First-principles data

Formula  Symmetry  Case  Theory  Electrical resistivity at 300 K [μΩ·cm]  measured
CdCu6In intermetallic  P-6m2  -  PBEsol  5.2  -
C54 titanium disilicide  -  (100)-plane biaxial strain: +1.6%  PBEsol  12.1  unstrained TiSi2 (Fddd): resistivity 15 μΩ cm (bulk)
Y3PdZn2 intermetallic  P4/mmm  -  r²SCAN  35.7  -
TaNbWRu  P4mm  -  PBEsol  15.1  -
Sr3InO  Pm-3m  +2% biaxial strain in the (001) plane  PBEsol  88.5  -
BaAu intermetallic  R-3m  -  r²SCAN  31.9  -
Zr2MoPd intermetallic  Fm-3m  -  r²SCAN  11.5  -
Mo2Si2C  P63/mmc  -  PBEsol  32.3  -
rutile ruthenium(IV) oxide  -  ε = +1.5% along [100], all other strain components zero  r²SCAN  34.5  unstrained RuO2 (rutile, P42/mnm): resistivity 35 μΩ cm (300 K)
calcium palladium antimonide CaPd2Sb  R-3m  -  r²SCAN  26.5  -
Ti6PtSn intermetallic  Pm-3  -  PBEsol  71.9  -
TiMoN2  P-6  -  r²SCAN  33.2  -
AgO  P42/mmc  -  PBEsol  77.7  -
Sc6Al2BO  Fm-3m  -  r²SCAN  25.8  -
Pt3Zn intermetallic  P4/mmm  -  r²SCAN  9.8  -
La3AlO  Pm-3m  +2.25% shear strain between [110] and [001]  PBEsol  20.5  -